Crystal & Space group & Method & Result \\
\hline
intermetallic GdPt$_{2}$Sn & No. 194 & DFT (r2SCAN) & maximum atomic magnetic moment μ$_{max}$ 7.06 μB; magnetisation μ$_{0M}$ 1.02 T; magnitude of the spin polarization at the Fermi level 5 %; magnetic energy difference ΔE = E$_{other}$ − E$_{FM}$ (lowest-energy other order) 1 meV per magnetic atom \\
Cr$_{5}$BS$_{8}$ & No. 216 & DFT (r2SCAN) & maximum atomic magnetic moment μ$_{max}$ 3.23 μB; magnetisation μ$_{0M}$ 0.00 T; magnetic energy difference ΔE = E$_{other}$ − E$_{FM}$ (lowest-energy other order) -6 meV per magnetic atom \\